compound	system	theory	remark	result
SiHCl3* → SiHCl2* + Cl* step on IrSi(011) with Si termination, axes b < a < c, and 19.1 Ir per nm² preadsorbed	supercell area of 1.57 nm²	r2SCAN+rVV10//rev-vdW-DF2	the same calculation in rev-vdW-DF2 missed its lab check on clean surfaces' barriers; an adsorbed state may be short-lived; the surface itself rearranges; the saddle is mainly another motion than the bond's breaking	E_a,rev (from separately adsorbed products) 1.74 eV
H2O* → OH* + H* on Ir(111) precovered with 7.8 CO/nm²	supercell area of 1.03 nm²	RPBE//rev-vdW-DF2	the layer rearranges into a higher form than its reference, and a lower one may exist	E_a,rev (from separately adsorbed products) 0.51 eV; E_TS − E(gas-phase reactant) 1.39 eV
cleavage of SiH2I2* into SiHI2* + H* on a tetragonal MoSi2(112) slab terminated by Si and pre-covered by 1.8 C6H6 per nm²	supercell area of 1.65 nm²	optB88-vdW//rev-vdW-DF2	the same calculation in rev-vdW-DF2 missed its lab check on clean surfaces' barriers; an adsorbed state may be short-lived	E_a,rev (from separately adsorbed products) 1.27 eV
dissociation of adsorbed Si2H6 into adsorbed SiH3SiH2 and adsorbed H on Ni-terminated δ-Ni2Si(100), axes ordered b < a < c, at a CH2CHCH2 precoverage of 2.9 nm⁻²	supercell area of 1.05 nm²	RPBE//rev-vdW-DF2	the layer rearranges into a higher form than its reference, and a lower one may exist; an adsorbate has partly split	E_a,rev (from separately adsorbed products) 0.18 eV
dissociation of adsorbed SiH4 into adsorbed SiH3 and H on Cl-precovered Ru(0001) (6.9 Cl atoms per nm²)	supercell area of 1.02 nm²	RPBE//rev-vdW-DF2	-	E_a,rev (from separately adsorbed products) 0.42 eV
reaction SiH4* + Cl* → SiH3* + HCl* on Si-terminated PtSi(011) (axes b < a < c) precovered with 6.3 Cl per nm²	supercell area of 1.58 nm²	RPBE//rev-vdW-DF2	the surface itself rearranges; only an estimate, as no saddle converged	E_a,rev (from separately adsorbed products) 1.51 eV
reaction Ni(dmap)2* → Ni(dmap)* + dmap* on Ni/Si-terminated NiSi(111) precovered with 10.4 O per nm²	1.54 nm² cell, dmap: 1-dimethylamino-2-propoxide	RPBE//rev-vdW-DF2	the surface itself rearranges; the layer rearranges into a lower form than its reference; the layer has a lower arrangement that the search missed; the barrier may be far too high, as the path may not begin at the reactant's lowest pose; counts from the reactant's rearranged layer; the top may be too high, as its layer is in a higher form than the reactant's; may include a further rebuilding of the surface; a lower path may have been missed	E_a,rev (from separately adsorbed products) 4.63 eV
H loss from adsorbed AlH(CH3)2 to give Al(CH3)2* and H* on Al/Co-terminated CoAl(110) with 14.3 atoms/nm² of predeposited Al	supercell area of 0.91 nm²	optB88-vdW//rev-vdW-DF2	the same calculation in rev-vdW-DF2 missed its lab check on clean surfaces' barriers; an adsorbed state may be short-lived	E_a,rev (from separately adsorbed products) 0.05 eV
reaction HCl* → Cl* + H* on Ru/Si-terminated CsCl-type RuSi(110) precovered with 8.2 Cl per nm²	supercell area of 0.97 nm²	r2SCAN+rVV10//rev-vdW-DF2	the same calculation in rev-vdW-DF2 missed its lab check on clean surfaces' barriers; the surface itself rearranges; the layer rearranges into a higher form than its reference, and a lower one may exist; the layer rearranges into a lower form than its reference; the layer has a lower arrangement that the search missed; the search may have missed a lower arrangement of the layer	E_a,rev (from separately adsorbed products) 0.50 eV
SiH3Cl* → SiH2Cl* + H* on Br-precovered, Si-terminated TaSi2(10-12) (7.9 Br/nm²)	supercell area of 1.53 nm²	RPBE//rev-vdW-DF2	the surface itself rearranges; the layer rearranges into a higher form than its reference, and a lower one may exist; an adsorbed state may be short-lived; the layer has a lower arrangement that the search missed; may include a further rebuilding of the surface	E_a,rev (from separately adsorbed products) 0.91 eV
H2* dissociation to 2 H* on CHC/Rh(111) at a coverage of 4.0 CHC/nm²	supercell area of 1.01 nm²	r2SCAN+rVV10//rev-vdW-DF2	the same calculation in rev-vdW-DF2 missed its lab check on clean surfaces' barriers; the surface itself rearranges; the slab's lower magnetic state isn't used; the top lies below the separated reactants or products	E_a,rev (from separately adsorbed products) 0.80 eV; E_TS − E(gas-phase reactant) -0.46 eV; ΔE_a,app (covered − clean), with gas-phase reference states 0.18 eV
the reaction SiH4* → SiH3* + H* on Si-terminated NiSi2(111) precovered with 1.7 PF3 per nm²	1.15 nm² cell	r2SCAN+rVV10//rev-vdW-DF2	the same calculation in rev-vdW-DF2 missed its lab check on clean surfaces' barriers; an adsorbed state may be short-lived	E_a,rev (from separately adsorbed products) 1.69 eV